Simulation summary

Calculations on GaFe$_2$MnN (C2/m) with r²SCAN yield a Mn 3d PDOS per atom integrated over occupied states of 5.6, an occupied Mn 3d band center relative to the Fermi level of -2.95 eV, a Fe 3d PDOS per atom integrated over occupied states of 6.6, an occupied Fe 3d band center relative to the Fermi level of -3.03 eV, a Ga 4s PDOS per atom integrated over occupied states of 1.3 and an occupied Ga 4s band center relative to the Fermi level of -7.66 eV.

With r²SCAN, we obtain for Sn$_5$IrBa (P4/mmm) a Sn 5p PDOS per atom integrated over occupied states of 2.6 and an occupied Sn 5p band center relative to the Fermi level of -3.13 eV.

With r²SCAN, we obtain for ZnKP$_3$O$_9$ (R3) a K 3p PDOS per atom integrated over occupied states of 6.0, a DOS-weighted average of E − E$_{VBM}$ over occupied K 3p states of -10.57 eV, a Zn 3d PDOS per atom integrated over occupied states of 10, a DOS-weighted average of E − E$_{VBM}$ over occupied Zn 3d states of -2.98 eV, a P 3p PDOS per atom integrated over occupied states of 1.1 and a DOS-weighted average of E − E$_{VBM}$ over occupied P 3p states of -5.48 eV.

With r²SCAN, we obtain for Sc$_6$As$_3$TeSe$_2$ (C2/m) a Sc 3d PDOS per atom integrated over occupied states of 1.9, an occupied Sc 3d band center relative to the Fermi level of -3.15 eV, an As 4s PDOS per atom integrated over occupied states of 1.6, an occupied As 4s band center relative to the Fermi level of -11.64 eV, an As 4p PDOS per atom integrated over occupied states of 4.1 and an occupied As 4p band center relative to the Fermi level of -3.52 eV.

Calculations on Ru$_5$MnV$_6$ (Immm) with r²SCAN yield a V 3d PDOS per atom integrated over occupied states of 3.8, an occupied V 3d band center relative to the Fermi level of -2.63 eV, a Mn 3d PDOS per atom integrated over occupied states of 5.8, an occupied Mn 3d band center relative to the Fermi level of -2.68 eV, a Ru 4d PDOS per atom integrated over occupied states of 7.3 and an occupied Ru 4d band center relative to the Fermi level of -3.52 eV.

Calculations on CuH$_2$Se$_2$O$_6$ (P2$_1$/c) with r2SCAN+U yield an O 2p PDOS per atom integrated over occupied states of 4.9 and a DOS-weighted average of E − E$_{VBM}$ over occupied O 2p states of -3.05 eV.

With r²SCAN, we obtain for GaAg$_2$SrF$_8$ (P2/m) an Ag 4d PDOS per atom integrated over occupied states of 9.6, a DOS-weighted average of E − E$_{VBM}$ over occupied Ag 4d states of -1.64 eV, a Ga 4s PDOS per atom integrated over occupied states of 0.4, a DOS-weighted average of E − E$_{VBM}$ over occupied Ga 4s states of -6.72 eV, a Ga 4p PDOS per atom integrated over occupied states of 0.5 and a DOS-weighted average of E − E$_{VBM}$ over occupied Ga 4p states of -4.76 eV.

With r²SCAN, we obtain for AlGaCa$_3$ (Cmcm) a Ga 4s PDOS per atom integrated over occupied states of 1.6, an occupied Ga 4s band center relative to the Fermi level of -5.85 eV, a Ga 4p PDOS per atom integrated over occupied states of 2.9, an occupied Ga 4p band center relative to the Fermi level of -1.49 eV, an Al 3p PDOS per atom integrated over occupied states of 2.9 and an occupied Al 3p band center relative to the Fermi level of -1.43 eV.

With r²SCAN, we obtain for Al$_2$Mo$_2$Hf (P4/mbm) a Hf 5d PDOS per atom integrated over occupied states of 2.9, an occupied Hf 5d band center relative to the Fermi level of -2.34 eV, a Mo 4d PDOS per atom integrated over occupied states of 5.5, an occupied Mo 4d band center relative to the Fermi level of -2.19 eV, an Al 3p PDOS per atom integrated over occupied states of 2.1 and an occupied Al 3p band center relative to the Fermi level of -3.23 eV.

With r²SCAN, we obtain for Mg2Pd2Sn (Immm) a Pd 4d PDOS per atom integrated over occupied states of 9.5, an occupied Pd 4d band center relative to the Fermi level of -3.39 eV, a Sn 5s PDOS per atom integrated over occupied states of 1.6, an occupied Sn 5s band center relative to the Fermi level of -7.81 eV, a Sn 5p PDOS per atom integrated over occupied states of 3.4 and an occupied Sn 5p band center relative to the Fermi level of -3.38 eV.

With r²SCAN, we obtain for Ga$_3$ZnHf$_4$ (Pmm2) a Ga 4p PDOS per atom integrated over occupied states of 2.6 and an occupied Ga 4p band center relative to the Fermi level of -2.68 eV.

Calculations on W$_3$V$_4$Ta (Pmmm) with r²SCAN yield a Ta 5d PDOS per atom integrated over occupied states of 4.1, an occupied Ta 5d band center relative to the Fermi level of -1.94 eV, a V 3d PDOS per atom integrated over occupied states of 3.9, an occupied V 3d band center relative to the Fermi level of -1.53 eV, a W 5d PDOS per atom integrated over occupied states of 5.1 and an occupied W 5d band center relative to the Fermi level of -2.15 eV.